First-principles data

PET-OMAD-S (machine-learned potential) gives ordered In0.75Al0.25P (Amm2) an atomic volume of 24.1 A^3/atom.

PBE predicts that As_Te (next to 4 Cd) in ordered Cd0.6Hg0.4Te (I-4m2) (10% As) has a cell length a of 4.662 Å, a c of 32.78 Å, an average distance from the dopant site to its 4 nearest neighbors of 2.635 Å and a volume change per atom of -2.457 %.

PBEsol predicts that the (110) surface of NiH (Fm-3m) (11.7 Å film) has a density of electronic states g(E) within roughly 0.2 eV on either side of the Fermi level of 0.537 states/eV per atom.

PET-MAD-S 1.6 (machine-learned potential) gives CsPbF3 (Amm2) an E_form of -2.73 eV per atom.

PBEsol gives orthorhombic NiGe(010) (Pnma) (3.4 Å film) a surface energy γ of 1.49 J/m².

PBE gives a neutral O vacancy (4-fold site) in YNiO3 (Pnma) (40-atom cell) a max. atomic spin moment m_s of 1.002 Bohr magnetons.

PET-MAD-S 1.6 (machine-learned potential) predicts that neutral v_S (next to 1 Cu and 3 Zr) in LiCuZr4S8 (I-4m2) (28-atom cell, from the pure elements) has a ΔE_f of 4.60 eV.

PBE predicts that Li4Si2PN3 (Amm2) has an average electron effective mass of 0.35 m₀.

PBE predicts that a sheet of Bi2InSbTe6 (remark: doubtful) has an E_vac − E_CBM of 4.70 eV.

r2SCAN gives Y_Sc in Sc3Al (P63/mmc) (16.7% Y) a cell length a of 6.425 Å, a c of 5.091 Å, an average distance from the dopant site to its 12 nearest neighbors of 3.196 Å and a volume change per atom of 4.238 %.

rev-vdW-DF2 predicts that HfRuTiN3(010) (Imm2) (8.3 Å film) has an IP of 3.92 eV.

r2SCAN gives neutral In_Ga in Y2GaInN4 (R-3m) (32-atom cell, from the pure elements) a ΔE_f of 0.14 eV.

r2SCAN predicts that SiGe2N4 (P21/m) has an E_mix (ref. Ge3N4 and Si3N4, both P63/m) of 8.331 meV atom⁻¹.

MACE-MPA-0 (machine-learned potential) predicts that Ni3AgCu2Sn2 (Cmmm) has a G_VRH of 39.31 GPa, an isotropic Young's modulus in the Voigt–Reuss–Hill (VRH) scheme of 106.8 GPa and a Poisson's ratio (Voigt–Reuss–Hill average) of 0.358.

PBE gives Al_Ta in TaSi2C3 (P3m1) (1 in 4) (remark: doubtful: the average over energy may be far from the value at the Fermi level itself, and can even change the other way) a density of electronic states g(E) within roughly 0.4 eV on either side of the Fermi level of 0.180 states/eV per atom.

r2SCAN+rVV10 predicts that neutral v_Y in YSc2InN4 (R3m) (32-atom cell) has a calculated maximum bandgap in the neighbourhood of the Fermi energy of 1.381 eV and a calculated energy gap between occupied and unoccupied states of 0.000 eV.